Calculated properties

r2SCAN predicts that ordered Mg0.25Zn0.75CN2 (space group R-3m, no. 166) has an elastic constant C33 of 418.0 GPa, an elastic constant C44 of 8.92 GPa and a Poisson's ratio (Hill average) of 0.375.
r2SCAN predicts that CrRh4 (space group I4/m) has a density of states within about 0.2 eV of the Fermi level of 0.957 states/eV per atom, a spin polarisation near the Fermi level of 23.95 % and a largest spin moment on one atom of 2.934 μB.
rVV10 gives HfTaSTe3 (space group P3m1) a density of states within about 0.2 eV of the Fermi level of 0.651 states/eV per atom.
PBEsol gives Rb4BeAsP (space group Cm) a shear modulus (Hill average) of 7.41 GPa, a Young's modulus (Hill average) of 19.28 GPa, a highest zone-centre vibration of the computed cell of 814.0 cm⁻¹, an energy relative to the R3m order of -0.562 meV/atom, a Poisson's ratio (Hill average) of 0.300 and a longitudinal speed of sound in a polycrystal of 2.943 km/s.
HSE03 predicts that W2Zr3 (space group I4/mmm, no. 139) (+1.6% uniaxial strain along [001], other dimensions held) has a theoretical band gap of 0.00 eV.
r2SCAN predicts that Ni5CoFeMn (space group Amm2, no. 38) has a lattice constant a of 3.526 Å, a lattice constant b of 7.121 Å, a lattice constant c of 7.036 Å, a density of 8.707 g/cm³ and a mean distance to the nearest neighbour of 2.470 Å.
r2SCAN gives CuBa2O3 (space group Immm, no. 71) (+2.4% uniaxial strain along [010], other dimensions held) a mean distance to the nearest neighbour of 2.203 Å, a shortest distance from Cu to its first shell of neighbours of 1.914 Å and a longest distance from Cu to its first shell of neighbours of 2.107 Å.
HSE06+D3 predicts that carbon dioxide (space group R-3m, no. 166) (at 1 GPa) has a theoretical smallest direct gap of 9.331 eV and a median energy of the optical transitions of 11.68 eV.
PBEsol predicts that C4H3FeO4P (space group Cc, no. 9) (remark: doubtful) has a mean electron mass of 3.41 electron masses.
PBEsol predicts that TaTi5 (space group Amm2, no. 38) has a density of states within about 0.2 eV of the Fermi level of 1.411 states/eV per atom.
PET-OMat-S (machine-learned potential) gives CuV7 (space group I4/mmm, no. 139) (remark: without LO-TO splitting) a top optical phonon of 271 cm⁻¹.
rSCAN predicts that Ge6SnSi3C6 (space group Pm) (+1% biaxial strain in the (001) plane) has a hole mass (harmonic mean over directions) of 0.403 m_e.